Simulation summary

| Compound | System | Theory | Remark | Result |
|---|---|---|---|---|
| chlorine-functionalized SiO$_2$(101) in the α-cristobalite phase with 4.9 Cl per nm² | reaction HfCl4 → HfCl3* + Cl* (opening one of the surface's Si-O bonds), 1.63 nm² cell, gas at 10 Pa | transition-state theory on HSE06-D3(BJ)//r2SCAN+rVV10 | r2SCAN+rVV10 missed its lab check on sticking probabilities | Arrhenius E$_a$ of the reaction from the adsorbed state at 250 °C 2.48 eV; log10 of the first-order rate constant for reaction of the adsorbed species, in s⁻¹, at 250 °C -12.3; log10(k$_{rev}$/s⁻¹) at 250 °C 6.2; log10 of the forward rate per site in s⁻¹ at 250 °C, ignoring the reverse reaction -20.9 |
| amorphous Si3N4 with 4.3 NH2 and 4.3 NH per nm² | reaction N-H* + MoOF4 → N-MoOF3* + HF at a full inhibitor layer of acetic acid (bound by AcOH + NH2* → C2H3O2* + NH3; 4.3 per nm²), less one molecule per cell,, 1.16 nm² cell, gas at 10 Pa | transition-state theory on optB88-vdW//r2SCAN+rVV10 | not checked against measurements; its edge-sharing tetrahedra may be unusually reactive; one patch of a glass that a learned potential made; the slab has a lower form; with estimated vibrations | Arrhenius E$_a$ of the reaction from the adsorbed state at 400 °C 1.15 eV; log10 of the first-order rate constant for reaction of the adsorbed species, in s⁻¹, at 400 °C 4.6; log10(k$_{rev}$/s⁻¹) at 400 °C 6.9; E$_a$ for desorption of the gaseous product (Arrhenius, 400 °C) 0.45 eV; lg(k$_{des}$/s⁻¹) for gaseous product desorption, T = 400 °C 10.8; log10 of the reactive uptake coefficient at 400 °C -3.3 |